Crystal & Space group & Case & Method & Remark & Result \\
\hline
Cu$_2$CdSiSe$_2$S$_2$ & Pmn2$_1$, #31 & statistically disordered mixed crystal & r²SCAN & - & mixing energy 7.7 meV/atom; interaction parameter 0.062 eV per shared site; density 4.91 g/cm³; volume above Vegard's law -0.1 % \\
Ir$_{0.25}$Rh$_{0.75}$Ge & Pnma, #62 & statistically disordered mixed crystal & r²SCAN & - & mixing energy -4.4 meV/atom; interaction parameter -0.047 eV per shared site; density 10.79 g/cm³; volume above Vegard's law -0.2 % \\
Sr$_4$Hf$_{2.286}$Ti$_{0.714}$O$_{10}$ & I4/mmm, #139 & statistically disordered mixed crystal & r²SCAN & - & mixing energy -2.8 meV/atom; interaction parameter -0.086 eV per shared site; density 6.67 g/cm³; volume above Vegard's law -0.5 % \\
V$_{0.25}$Ta$_{0.75}$B$_2$ & P6/mmm, #191 & statistically disordered mixed crystal & r²SCAN & - & mixing energy 7.0 meV/atom; interaction parameter 0.111 eV per shared site; density 10.66 g/cm³; volume above Vegard's law 0.8 % \\
Zr3Si0.75As0.25 & P42/n & random alloy & r²SCAN & - & mixing energy -4.0 meV/atom; interaction parameter -0.085 eV per shared site; density 6.29 g/cm³; volume above Vegard's law 0.0 % \\
ZnTe$_{0.489}$S$_{0.511}$ & F$\bar{4}$3m, #216 & statistically disordered mixed crystal & r2SCAN+rVV10 & - & mixing energy 52.3 meV/atom; interaction parameter 0.419 eV per shared site; density 5.13 g/cm³; volume above Vegard's law -0.2 % \\
CaV$_{0.25}$Al$_{1.75}$O$_4$ & Pnma, #62 & statistically disordered mixed crystal & r2SCAN+U & - & mixing energy 6.9 meV/atom; interaction parameter 0.220 eV per shared site; density 4.07 g/cm³; volume above Vegard's law 0.1 % \\
Pb$_{0.5}$Sn$_{0.5}$O & P4/nmm, #129 & statistically disordered mixed crystal & r2SCAN+rVV10 & - & mixing energy -13.9 meV/atom; interaction parameter -0.111 eV per shared site; density 7.99 g/cm³; volume above Vegard's law 0.8 % \\
ZnO$_{0.929}$Se$_{0.071}$ & P6$_3$mc, #186 & statistically disordered mixed crystal & r²SCAN & - & mixing energy 43.3 meV/atom; interaction parameter 1.306 eV per shared site; density 5.76 g/cm³; volume above Vegard's law -0.5 % \\
Nb$_3$In$_{0.75}$Bi$_{0.25}$ & Pm$\bar{3}$n, #223 & statistically disordered mixed crystal & r²SCAN & - & mixing energy 3.9 meV/atom; interaction parameter 0.083 eV per shared site; density 9.17 g/cm³; volume above Vegard's law 0.4 % \\
Ge$_{0.938}$Mg$_{0.062}$Se & Pnma, #62 & statistically disordered mixed crystal & r2SCAN+rVV10 & - & mixing energy 26.6 meV/atom; interaction parameter 0.908 eV per shared site; density 5.23 g/cm³; volume above Vegard's law 0.6 % \\
Ge$_{0.867}$Pt$_{0.133}$Te & R3m, #160 & statistically disordered mixed crystal & r2SCAN+rVV10 & - & mixing energy 38.1 meV/atom; interaction parameter 0.660 eV per shared site; density 7.05 g/cm³; volume above Vegard's law -3.0 % \\
La0.75Lu1.25O3 & Ia-3 & random alloy & r²SCAN & - & mixing energy 42.3 meV/atom; interaction parameter 0.451 eV per shared site; density 7.97 g/cm³; volume above Vegard's law -0.3 % \\
Ca$_{0.492}$Sr$_{0.508}$O & Fm$\bar{3}$m, #225 & statistically disordered mixed crystal & r²SCAN & - & mixing energy 32.2 meV/atom; interaction parameter 0.257 eV per shared site; density 4.29 g/cm³; volume above Vegard's law 0.5 % \\
Y$_{0.5}$Sr$_{0.5}$B$_6$ & Pm$\bar{3}$m, #221 & statistically disordered mixed crystal & r²SCAN & - & mixing energy -7.3 meV/atom; interaction parameter -0.205 eV per shared site; density 3.60 g/cm³; volume above Vegard's law -0.4 % \\
BeS0.369Se0.631 & F-43m & random alloy & r²SCAN & - & mixing energy 12.1 meV/atom; interaction parameter 0.104 eV per shared site; density 3.64 g/cm³; volume above Vegard's law 0.0 % \\
V0.75Ti2.25O5 & P-1 & random alloy & r2SCAN+U & - & mixing energy -30.9 meV/atom; interaction parameter -0.440 eV per shared site; net spin moment 0.34 μB/atom; density 4.36 g/cm³; volume above Vegard's law 0.1 % \\
MnCo$_{0.5}$Ni$_{0.5}$Si & Pnma, #62 & statistically disordered mixed crystal & r²SCAN & - & mixing energy 12.2 meV/atom; interaction parameter 0.146 eV per shared site; net spin moment 1.15 μB/atom; density 6.58 g/cm³; volume above Vegard's law -0.4 % \\
Ba$_{0.714}$Sr$_{1.286}$In$_2$O$_5$ & Ima2, #46 & statistically disordered mixed crystal & r²SCAN & - & mixing energy 3.7 meV/atom; interaction parameter 0.073 eV per shared site; density 5.96 g/cm³; volume above Vegard's law 0.1 % \\
Mo0.5Ge0.5O2 & P42/mnm & random alloy & r2SCAN+U & - & mixing energy 45.0 meV/atom; interaction parameter 0.540 eV per shared site; net spin moment 0.33 μB/atom; density 6.16 g/cm³; volume above Vegard's law 0.5 % \\
Re0.5Hf0.5 & P63/mmc & random alloy & r²SCAN & The cell didn't keep the structure that is given, since the atoms of one kind of site moved 0.43 Å together, its atoms lie 0.41 Å (rms) from their sites and it was strained by 11%, so its values are those of a distorted form & mixing energy -104.7 meV/atom; interaction parameter -0.419 eV per shared site; density 17.27 g/cm³; volume above Vegard's law -2.0 % \\
InGaO$_3$ & R$\bar{3}$c, #167 & statistically disordered mixed crystal & r²SCAN & - & mixing energy 45.4 meV/atom; interaction parameter 0.454 eV per shared site; density 6.91 g/cm³; volume above Vegard's law 0.4 % \\
Cu2.25Ag0.75AsS4 & Pmn21 & random alloy & r²SCAN & - & mixing energy 15.0 meV/atom; interaction parameter 0.213 eV per shared site; density 4.63 g/cm³; volume above Vegard's law -0.1 % \\
Ca$_{0.246}$Mg$_{0.754}$O & Fm$\bar{3}$m, #225 & statistically disordered mixed crystal & r²SCAN & - & mixing energy 88.8 meV/atom; interaction parameter 0.957 eV per shared site; density 3.51 g/cm³; volume above Vegard's law 1.7 % \\
BaZr0.476Ti0.524O3 & Pm-3m & random alloy & r²SCAN & - & mixing energy 1.9 meV/atom; interaction parameter 0.039 eV per shared site; density 6.09 g/cm³; volume above Vegard's law 0.9 % \\
Mo$_{0.5}$Sn$_{0.5}$O$_2$ & P4$_2$/mnm, #136 & statistically disordered mixed crystal & r2SCAN+U & - & mixing energy 15.5 meV/atom; interaction parameter 0.186 eV per shared site; net spin moment 0.33 μB/atom; density 6.50 g/cm³; volume above Vegard's law 0.3 % \\
Ta2V0.5Ni0.5O6 & P42/mnm & random alloy & r2SCAN+U & - & mixing energy 0.6 meV/atom; interaction parameter 0.021 eV per shared site; net spin moment 0.00 μB/atom; density 8.25 g/cm³; volume above Vegard's law 0.0 % \\
Ni0.625Mg0.375TiO3 & R-3 & random alloy & r2SCAN+U & - & mixing energy -1.1 meV/atom; interaction parameter -0.023 eV per shared site; density 4.62 g/cm³; volume above Vegard's law 0.0 % \\
CdS$_{0.1}$Te$_{0.9}$ & P6$_3$mc, #186 & statistically disordered mixed crystal & r2SCAN+rVV10 & - & mixing energy 9.4 meV/atom; interaction parameter 0.209 eV per shared site; density 5.71 g/cm³; volume above Vegard's law -0.2 % \\
Sr$_2$V$_{0.75}$Fe$_{0.25}$O$_4$ & I4/mmm, #139 & statistically disordered mixed crystal & r2SCAN+U & One of its two starts of the spins gave no result, and may have been far lower, so its energies are only upper limits & mixing energy -27.7 meV/atom; interaction parameter -1.035 eV per shared site; density 5.18 g/cm³; volume above Vegard's law 0.3 % \\
Ge$_{0.938}$Cu$_{0.062}$Se & Pnma, #62 & statistically disordered mixed crystal & r2SCAN+rVV10 & - & mixing energy 18.3 meV/atom; interaction parameter 0.623 eV per shared site; net spin moment 0.00 μB/atom; density 5.31 g/cm³; volume above Vegard's law 1.1 % \\
Sr$_{0.35}$Ba$_{0.65}$WO$_4$ & I4$_1$/a, #88 & statistically disordered mixed crystal & r²SCAN & - & mixing energy 6.1 meV/atom; interaction parameter 0.161 eV per shared site; density 6.34 g/cm³; volume above Vegard's law 0.1 % \\